Simulation summary

When gaseous CMe2 (name: dimethylcarbon) is calculated with binary-encounter-Bethe (BEB) theory on Hartree-Fock orbitals with an ωB97M-V threshold (remark: not checked against measurements; a ground state's spin is unsure), the total electron-impact ionization cross section Q_ion(10 eV) is 0.337 Å², the total electron-impact ionization cross section Q_ion(12 eV) is 0.724 Å², the total electron-impact ionization cross section Q_ion(15 eV) is 1.31 Å², the total electron-impact ionization cross section Q_ion(20 eV) is 2.95 Å², the total electron-impact ionization cross section Q_ion(30 eV) is 5.54 Å² and the total electron-impact ionization cross section Q_ion(50 eV) is 7.69 Å².
When gaseous Ru(allyl)Cl(CO) (name: (allyl)(carbonyl)chlororuthenium) is calculated with binary-encounter-Bethe (BEB) theory on Hartree-Fock orbitals with an ωB97M-V threshold (remark: not checked against measurements; Hartree-Fock's electronic state may differ from DFT's), the total electron-impact ionization cross section Q_ion(10 eV) is 0.223 Å², the total electron-impact ionization cross section Q_ion(12 eV) is 0.844 Å², the total electron-impact ionization cross section Q_ion(15 eV) is 2.64 Å², the total electron-impact ionization cross section Q_ion(20 eV) is 6.06 Å², the total electron-impact ionization cross section Q_ion(30 eV) is 11.5 Å² and the total electron-impact ionization cross section Q_ion(50 eV) is 16.2 Å².
We ran binary-encounter-Bethe (BEB) theory on Hartree-Fock orbitals with an ωB97M-V threshold on gaseous AlMe2(OtBu) (name: (tert-butoxo)dimethylaluminium) (remark: not checked against measurements) and found that its total electron-impact ionization cross section Q_ion(10 eV) is 0.0745 Å², its total electron-impact ionization cross section Q_ion(12 eV) is 0.450 Å², its total electron-impact ionization cross section Q_ion(15 eV) is 1.91 Å², its total electron-impact ionization cross section Q_ion(20 eV) is 6.59 Å², its total electron-impact ionization cross section Q_ion(30 eV) is 13.4 Å² and its total electron-impact ionization cross section Q_ion(50 eV) is 19.2 Å².
We ran binary-encounter-Bethe (BEB) theory on Hartree-Fock orbitals with an ωB97M-V threshold on gaseous Cu(OEt) (name: ethoxocopper) (remark: not checked against measurements; Hartree-Fock's electronic state may differ from DFT's) and found that its total electron-impact ionization cross section Q_ion(10 eV) is 0.226 Å², its total electron-impact ionization cross section Q_ion(12 eV) is 0.629 Å², its total electron-impact ionization cross section Q_ion(15 eV) is 1.43 Å², its total electron-impact ionization cross section Q_ion(20 eV) is 3.26 Å², its total electron-impact ionization cross section Q_ion(30 eV) is 6.10 Å² and its total electron-impact ionization cross section Q_ion(50 eV) is 8.91 Å².
When gaseous CoF(NH2) (name: amidofluorocobalt) is calculated with binary-encounter-Bethe (BEB) theory on Hartree-Fock orbitals with an ωB97M-V threshold (remark: not checked against measurements; Hartree-Fock's electronic state may differ from DFT's), the total electron-impact ionization cross section Q_ion(10 eV) is 0.0338 Å², the total electron-impact ionization cross section Q_ion(12 eV) is 0.237 Å², the total electron-impact ionization cross section Q_ion(15 eV) is 0.620 Å², the total electron-impact ionization cross section Q_ion(20 eV) is 1.71 Å², the total electron-impact ionization cross section Q_ion(30 eV) is 3.55 Å² and the total electron-impact ionization cross section Q_ion(50 eV) is 5.41 Å².
We ran binary-encounter-Bethe (BEB) theory on Hartree-Fock orbitals with an ωB97M-V threshold on gaseous PhEt (name: ethylbenzene) (remark: not checked against measurements) and found that its total electron-impact ionization cross section Q_ion(10 eV) is 0.397 Å², its total electron-impact ionization cross section Q_ion(12 eV) is 1.15 Å², its total electron-impact ionization cross section Q_ion(15 eV) is 2.67 Å², its total electron-impact ionization cross section Q_ion(20 eV) is 6.34 Å², its total electron-impact ionization cross section Q_ion(30 eV) is 12.0 Å² and its total electron-impact ionization cross section Q_ion(50 eV) is 16.9 Å².
When gaseous CoS (name: cobalt monosulfide) is calculated with binary-encounter-Bethe (BEB) theory on Hartree-Fock orbitals with an ωB97M-V threshold (remark: not checked against measurements; Hartree-Fock's electronic state may differ from DFT's), the total electron-impact ionization cross section Q_ion(10 eV) is 0.250 Å², the total electron-impact ionization cross section Q_ion(12 eV) is 0.830 Å², the total electron-impact ionization cross section Q_ion(15 eV) is 2.02 Å², the total electron-impact ionization cross section Q_ion(20 eV) is 3.54 Å², the total electron-impact ionization cross section Q_ion(30 eV) is 5.38 Å² and the total electron-impact ionization cross section Q_ion(50 eV) is 6.63 Å².
When gaseous TeCl(OMe) (name: chloro(methoxo)tellurium) is calculated with binary-encounter-Bethe (BEB) theory on Hartree-Fock orbitals with an ωB97M-V threshold (remark: not checked against measurements), the total electron-impact ionization cross section Q_ion(10 eV) is 0.390 Å², the total electron-impact ionization cross section Q_ion(12 eV) is 0.917 Å², the total electron-impact ionization cross section Q_ion(15 eV) is 2.25 Å², the total electron-impact ionization cross section Q_ion(20 eV) is 4.84 Å², the total electron-impact ionization cross section Q_ion(30 eV) is 8.48 Å² and the total electron-impact ionization cross section Q_ion(50 eV) is 11.4 Å².
When gaseous P(O)H2 (name: dihydridooxophosphorus) is calculated with binary-encounter-Bethe (BEB) theory on Hartree-Fock orbitals with an ωB97M-V threshold (remark: not checked against measurements), the total electron-impact ionization cross section Q_ion(10 eV) is 0.0175 Å², the total electron-impact ionization cross section Q_ion(12 eV) is 0.169 Å², the total electron-impact ionization cross section Q_ion(15 eV) is 0.619 Å², the total electron-impact ionization cross section Q_ion(20 eV) is 1.65 Å², the total electron-impact ionization cross section Q_ion(30 eV) is 3.33 Å² and the total electron-impact ionization cross section Q_ion(50 eV) is 4.77 Å².
We ran binary-encounter-Bethe (BEB) theory on Hartree-Fock orbitals with an ωB97M-V threshold on gaseous ZrOI2 (name: diiodooxozirconium) (remark: not checked against measurements; Hartree-Fock's electronic state may differ from DFT's) and found that its total electron-impact ionization cross section Q_ion(10 eV) is 0.0202 Å², its total electron-impact ionization cross section Q_ion(12 eV) is 1.11 Å², its total electron-impact ionization cross section Q_ion(15 eV) is 3.92 Å², its total electron-impact ionization cross section Q_ion(20 eV) is 7.88 Å², its total electron-impact ionization cross section Q_ion(30 eV) is 12.2 Å² and its total electron-impact ionization cross section Q_ion(50 eV) is 14.9 Å².
When gaseous Ru(C4H6)(CO)3 (name: (butadiene)tricarbonylruthenium) is calculated with binary-encounter-Bethe (BEB) theory on Hartree-Fock orbitals with an ωB97M-V threshold (remark: not checked against measurements; Hartree-Fock's electronic state may differ from DFT's), the total electron-impact ionization cross section Q_ion(10 eV) is 0.309 Å², the total electron-impact ionization cross section Q_ion(12 eV) is 1.08 Å², the total electron-impact ionization cross section Q_ion(15 eV) is 2.72 Å², the total electron-impact ionization cross section Q_ion(20 eV) is 6.32 Å², the total electron-impact ionization cross section Q_ion(30 eV) is 13.1 Å² and the total electron-impact ionization cross section Q_ion(50 eV) is 19.3 Å².
When gaseous Co(CO)(NO)(PF3) (name: carbonyl(nitrosyl)(trifluorophosphine)cobalt) is calculated with binary-encounter-Bethe (BEB) theory on Hartree-Fock orbitals with an ωB97M-V threshold (remark: not checked against measurements; its ionization threshold is unsure; Hartree-Fock's electronic state may differ from DFT's; spin-contaminated), the total electron-impact ionization cross section Q_ion(10 eV) is 0.165 Å², the total electron-impact ionization cross section Q_ion(12 eV) is 0.463 Å², the total electron-impact ionization cross section Q_ion(15 eV) is 0.946 Å², the total electron-impact ionization cross section Q_ion(20 eV) is 2.15 Å², the total electron-impact ionization cross section Q_ion(30 eV) is 5.65 Å² and the total electron-impact ionization cross section Q_ion(50 eV) is 9.80 Å².
When gaseous Al(SiH3)3 (name: tris(silyl)aluminium) is calculated with binary-encounter-Bethe (BEB) theory on Hartree-Fock orbitals with an ωB97M-V threshold (remark: not checked against measurements), the total electron-impact ionization cross section Q_ion(10 eV) is 0.459 Å², the total electron-impact ionization cross section Q_ion(12 eV) is 1.51 Å², the total electron-impact ionization cross section Q_ion(15 eV) is 4.08 Å², the total electron-impact ionization cross section Q_ion(20 eV) is 8.60 Å², the total electron-impact ionization cross section Q_ion(30 eV) is 14.2 Å² and the total electron-impact ionization cross section Q_ion(50 eV) is 17.2 Å².
We ran binary-encounter-Bethe (BEB) theory on Hartree-Fock orbitals with an ωB97M-V threshold on gaseous SiF(NHMe) (name: fluoro(methylamido)silicon) (remark: not checked against measurements) and found that its total electron-impact ionization cross section Q_ion(10 eV) is 0.0844 Å², its total electron-impact ionization cross section Q_ion(12 eV) is 0.556 Å², its total electron-impact ionization cross section Q_ion(15 eV) is 1.37 Å², its total electron-impact ionization cross section Q_ion(20 eV) is 2.99 Å², its total electron-impact ionization cross section Q_ion(30 eV) is 5.73 Å² and its total electron-impact ionization cross section Q_ion(50 eV) is 8.09 Å².
We ran binary-encounter-Bethe (BEB) theory on Hartree-Fock orbitals with an ωB97M-V threshold on gaseous SiH3(NHtBu) (name: (tert-butylamino)silane) (remark: not checked against measurements) and found that its total electron-impact ionization cross section Q_ion(10 eV) is 0.186 Å², its total electron-impact ionization cross section Q_ion(12 eV) is 0.501 Å², its total electron-impact ionization cross section Q_ion(15 eV) is 1.78 Å², its total electron-impact ionization cross section Q_ion(20 eV) is 5.49 Å², its total electron-impact ionization cross section Q_ion(30 eV) is 11.2 Å² and its total electron-impact ionization cross section Q_ion(50 eV) is 15.8 Å².
We ran binary-encounter-Bethe (BEB) theory on Hartree-Fock orbitals with an ωB97M-V threshold on gaseous Rh(hfac)(CO) (name: carbonyl(hexafluoroacetylacetonato)rhodium) (remark: not checked against measurements; Hartree-Fock's electronic state may differ from DFT's) and found that its total electron-impact ionization cross section Q_ion(10 eV) is 0.350 Å², its total electron-impact ionization cross section Q_ion(12 eV) is 0.922 Å², its total electron-impact ionization cross section Q_ion(15 eV) is 2.13 Å², its total electron-impact ionization cross section Q_ion(20 eV) is 4.73 Å², its total electron-impact ionization cross section Q_ion(30 eV) is 11.3 Å² and its total electron-impact ionization cross section Q_ion(50 eV) is 18.7 Å².
We ran binary-encounter-Bethe (BEB) theory on Hartree-Fock orbitals with an ωB97M-V threshold on gaseous InH2(NH2) (name: amidodihydridoindium) (remark: not checked against measurements) and found that its total electron-impact ionization cross section Q_ion(10 eV) is 0.105 Å², its total electron-impact ionization cross section Q_ion(12 eV) is 0.507 Å², its total electron-impact ionization cross section Q_ion(15 eV) is 1.52 Å², its total electron-impact ionization cross section Q_ion(20 eV) is 3.17 Å², its total electron-impact ionization cross section Q_ion(30 eV) is 5.29 Å² and its total electron-impact ionization cross section Q_ion(50 eV) is 7.18 Å².
We ran binary-encounter-Bethe (BEB) theory on Hartree-Fock orbitals with an ωB97M-V threshold on gaseous B(SiH3)3 (name: tris(silyl)borane) (remark: not checked against measurements) and found that its total electron-impact ionization cross section Q_ion(10 eV) is 0.0294 Å², its total electron-impact ionization cross section Q_ion(12 eV) is 0.761 Å², its total electron-impact ionization cross section Q_ion(15 eV) is 2.74 Å², its total electron-impact ionization cross section Q_ion(20 eV) is 6.75 Å², its total electron-impact ionization cross section Q_ion(30 eV) is 12.0 Å² and its total electron-impact ionization cross section Q_ion(50 eV) is 15.2 Å².
When gaseous TiBr2 (name: titanium dibromide) is calculated with binary-encounter-Bethe (BEB) theory on Hartree-Fock orbitals with an ωB97M-V threshold (remark: not checked against measurements; Hartree-Fock's electronic state may differ from DFT's), the total electron-impact ionization cross section Q_ion(10 eV) is 0.107 Å², the total electron-impact ionization cross section Q_ion(12 eV) is 0.590 Å², the total electron-impact ionization cross section Q_ion(15 eV) is 2.81 Å², the total electron-impact ionization cross section Q_ion(20 eV) is 5.89 Å², the total electron-impact ionization cross section Q_ion(30 eV) is 9.25 Å² and the total electron-impact ionization cross section Q_ion(50 eV) is 11.4 Å².
When gaseous PhOMe (name: anisole) is calculated with binary-encounter-Bethe (BEB) theory on Hartree-Fock orbitals with an ωB97M-V threshold (remark: not checked against measurements), the total electron-impact ionization cross section Q_ion(10 eV) is 0.465 Å², the total electron-impact ionization cross section Q_ion(12 eV) is 1.20 Å², the total electron-impact ionization cross section Q_ion(15 eV) is 2.53 Å², the total electron-impact ionization cross section Q_ion(20 eV) is 5.61 Å², the total electron-impact ionization cross section Q_ion(30 eV) is 10.7 Å² and the total electron-impact ionization cross section Q_ion(50 eV) is 15.3 Å².
When gaseous SnI2 (name: tin diiodide) is calculated with binary-encounter-Bethe (BEB) theory on Hartree-Fock orbitals with an ωB97M-V threshold (remark: not checked against measurements), the total electron-impact ionization cross section Q_ion(10 eV) is 0.382 Å², the total electron-impact ionization cross section Q_ion(12 eV) is 2.19 Å², the total electron-impact ionization cross section Q_ion(15 eV) is 5.39 Å², the total electron-impact ionization cross section Q_ion(20 eV) is 9.32 Å², the total electron-impact ionization cross section Q_ion(30 eV) is 13.3 Å² and the total electron-impact ionization cross section Q_ion(50 eV) is 15.1 Å².
When gaseous SnH2(CF3) (name: dihydrido(trifluoromethyl)tin) is calculated with binary-encounter-Bethe (BEB) theory on Hartree-Fock orbitals with an ωB97M-V threshold (remark: not checked against measurements), the total electron-impact ionization cross section Q_ion(10 eV) is 0.145 Å², the total electron-impact ionization cross section Q_ion(12 eV) is 0.409 Å², the total electron-impact ionization cross section Q_ion(15 eV) is 1.12 Å², the total electron-impact ionization cross section Q_ion(20 eV) is 2.46 Å², the total electron-impact ionization cross section Q_ion(30 eV) is 5.06 Å² and the total electron-impact ionization cross section Q_ion(50 eV) is 7.46 Å².
We ran binary-encounter-Bethe (BEB) theory on Hartree-Fock orbitals with an ωB97M-V threshold on gaseous [AlI3]2 (name: aluminium triiodide dimer) (remark: not checked against measurements) and found that its total electron-impact ionization cross section Q_ion(10 eV) is 0.177 Å², its total electron-impact ionization cross section Q_ion(12 eV) is 2.82 Å², its total electron-impact ionization cross section Q_ion(15 eV) is 9.46 Å², its total electron-impact ionization cross section Q_ion(20 eV) is 18.8 Å², its total electron-impact ionization cross section Q_ion(30 eV) is 28.9 Å² and its total electron-impact ionization cross section Q_ion(50 eV) is 34.4 Å².
When gaseous Ti(OMe)4(OH2) (name: aquatetramethoxotitanium) is calculated with binary-encounter-Bethe (BEB) theory on Hartree-Fock orbitals with an ωB97M-V threshold (remark: not checked against measurements; Hartree-Fock's electronic state may differ from DFT's), the total electron-impact ionization cross section Q_ion(10 eV) is 0.0454 Å², the total electron-impact ionization cross section Q_ion(12 eV) is 0.290 Å², the total electron-impact ionization cross section Q_ion(15 eV) is 1.84 Å², the total electron-impact ionization cross section Q_ion(20 eV) is 5.84 Å², the total electron-impact ionization cross section Q_ion(30 eV) is 13.0 Å² and the total electron-impact ionization cross section Q_ion(50 eV) is 19.8 Å².
When gaseous Ge2H4 (name: digermene) is calculated with binary-encounter-Bethe (BEB) theory on Hartree-Fock orbitals with an ωB97M-V threshold (remark: not checked against measurements), the total electron-impact ionization cross section Q_ion(10 eV) is 0.828 Å², the total electron-impact ionization cross section Q_ion(12 eV) is 1.60 Å², the total electron-impact ionization cross section Q_ion(15 eV) is 3.21 Å², the total electron-impact ionization cross section Q_ion(20 eV) is 5.49 Å², the total electron-impact ionization cross section Q_ion(30 eV) is 8.18 Å² and the total electron-impact ionization cross section Q_ion(50 eV) is 9.43 Å².
When gaseous SiHFI2 (name: fluorodiiodosilane) is calculated with binary-encounter-Bethe (BEB) theory on Hartree-Fock orbitals with an ωB97M-V threshold (remark: not checked against measurements), the total electron-impact ionization cross section Q_ion(10 eV) is 0.0401 Å², the total electron-impact ionization cross section Q_ion(12 eV) is 0.990 Å², the total electron-impact ionization cross section Q_ion(15 eV) is 3.31 Å², the total electron-impact ionization cross section Q_ion(20 eV) is 6.61 Å², the total electron-impact ionization cross section Q_ion(30 eV) is 10.7 Å² and the total electron-impact ionization cross section Q_ion(50 eV) is 13.3 Å².
We ran binary-encounter-Bethe (BEB) theory on Hartree-Fock orbitals with an ωB97M-V threshold on gaseous GeCl3(dmp) (name: trichloro(3-dimethylaminopropyl)germane) (remark: not checked against measurements) and found that its total electron-impact ionization cross section Q_ion(10 eV) is 0.151 Å², its total electron-impact ionization cross section Q_ion(12 eV) is 0.501 Å², its total electron-impact ionization cross section Q_ion(15 eV) is 2.82 Å², its total electron-impact ionization cross section Q_ion(20 eV) is 8.79 Å², its total electron-impact ionization cross section Q_ion(30 eV) is 17.6 Å² and its total electron-impact ionization cross section Q_ion(50 eV) is 25.1 Å².
When gaseous GaMe2(SMe) (name: (methanethiolato)dimethylgallium) is calculated with binary-encounter-Bethe (BEB) theory on Hartree-Fock orbitals with an ωB97M-V threshold (remark: not checked against measurements), the total electron-impact ionization cross section Q_ion(10 eV) is 0.273 Å², the total electron-impact ionization cross section Q_ion(12 eV) is 1.13 Å², the total electron-impact ionization cross section Q_ion(15 eV) is 2.66 Å², the total electron-impact ionization cross section Q_ion(20 eV) is 6.33 Å², the total electron-impact ionization cross section Q_ion(30 eV) is 11.2 Å² and the total electron-impact ionization cross section Q_ion(50 eV) is 15.0 Å².
We ran binary-encounter-Bethe (BEB) theory on Hartree-Fock orbitals with an ωB97M-V threshold on gaseous SiCl(OEt) (name: chloro(ethoxo)silicon) (remark: not checked against measurements) and found that its total electron-impact ionization cross section Q_ion(10 eV) is 0.0583 Å², its total electron-impact ionization cross section Q_ion(12 eV) is 0.450 Å², its total electron-impact ionization cross section Q_ion(15 eV) is 1.61 Å², its total electron-impact ionization cross section Q_ion(20 eV) is 4.37 Å², its total electron-impact ionization cross section Q_ion(30 eV) is 8.45 Å² and its total electron-impact ionization cross section Q_ion(50 eV) is 11.8 Å².
When gaseous As(OMe)3 (name: trimethoxyarsine) is calculated with binary-encounter-Bethe (BEB) theory on Hartree-Fock orbitals with an ωB97M-V threshold (remark: not checked against measurements), the total electron-impact ionization cross section Q_ion(10 eV) is 0.0452 Å², the total electron-impact ionization cross section Q_ion(12 eV) is 0.308 Å², the total electron-impact ionization cross section Q_ion(15 eV) is 1.39 Å², the total electron-impact ionization cross section Q_ion(20 eV) is 4.26 Å², the total electron-impact ionization cross section Q_ion(30 eV) is 9.33 Å² and the total electron-impact ionization cross section Q_ion(50 eV) is 14.1 Å².
When gaseous TeI3 (name: tellurium triiodide) is calculated with binary-encounter-Bethe (BEB) theory on Hartree-Fock orbitals with an ωB97M-V threshold (remark: not checked against measurements), the total electron-impact ionization cross section Q_ion(10 eV) is 0.436 Å², the total electron-impact ionization cross section Q_ion(12 eV) is 2.53 Å², the total electron-impact ionization cross section Q_ion(15 eV) is 6.56 Å², the total electron-impact ionization cross section Q_ion(20 eV) is 11.9 Å², the total electron-impact ionization cross section Q_ion(30 eV) is 17.5 Å² and the total electron-impact ionization cross section Q_ion(50 eV) is 20.4 Å².
When gaseous AsCl2(NHtBu) (name: (tert-butylamino)dichloroarsine) is calculated with binary-encounter-Bethe (BEB) theory on Hartree-Fock orbitals with an ωB97M-V threshold (remark: not checked against measurements), the total electron-impact ionization cross section Q_ion(10 eV) is 0.113 Å², the total electron-impact ionization cross section Q_ion(12 eV) is 0.577 Å², the total electron-impact ionization cross section Q_ion(15 eV) is 2.45 Å², the total electron-impact ionization cross section Q_ion(20 eV) is 7.34 Å², the total electron-impact ionization cross section Q_ion(30 eV) is 14.5 Å² and the total electron-impact ionization cross section Q_ion(50 eV) is 20.5 Å².